Sr2YbSbO6 [No. 14] by r2SCAN -> absolute value of the nuclear quadrupole coupling constant of antimony 10.0 MHz, highest pure quadrupole resonance frequency of antimony 2.66 MHz
CaCuF6 [R-3m] by r2SCAN -> CIE 1976 lightness 53, a* -9, b* coordinate in CIELAB colour space -7, C*ab 11
Eu2SnBr6 [No. 166] by r2SCAN+rVV10 -> computed bandgap 0.00 eV
CeTaO4 [No. 88] by r2SCAN+U -> NN Ta–O separation 1.87 Å, NN Ce–O separation 2.48 Å